near-interface O vacancy with incorporated NH in model 2 of the a-SiO2/a-InGaZnO4 stack, 1.3 Å from interface 2 on the amorphous InGaZnO4 side / r²SCAN (remark: one site in one model; a lower structure may be missing; not checked against measurements) / energy released on attaching a gas-phase NH radical with E_F midway between the VBM and CBM of amorphous InGaZnO4: 2.09 eV / binding energy relative to an isolated NH radical (positive if bound) with the Fermi level at the conduction band minimum of amorphous InGaZnO4: 3.60 eV
O vacancy with added NH near the interface of amorphous HfO2 on amorphous In2O3, 1.0 Å from interface 1 on the amorphous HfO2 side / HSE (remark: one site in one model; a lower structure may be missing; not checked against measurements) / binding energy relative to an isolated NH radical (positive if bound) with the Fermi level at the conduction band minimum of amorphous In2O3: 3.33 eV
O vacancy with added NH near the interface of amorphous Al2O3 on amorphous InGaZnO4, 0.4 Å from interface 2 on the amorphous Al2O3 side / r²SCAN (remark: one site in one model; the passivant doesn't stay bonded at the defect; not checked against measurements) / NH-radical binding energy (bound if >0), q = +1 before and after binding: 4.26 eV
an O vacancy with added NH near the interface of amorphous HfO2 on amorphous InGaZn4O7, 0.2 Å into the amorphous HfO2 from interface 1 / HISS (remark: one site in one model; includes a wider rearrangement of the stack; the passivant doesn't stay bonded at the defect; not checked against measurements) / NH-radical binding energy (bound if >0), q = +1 before and after binding: 3.38 eV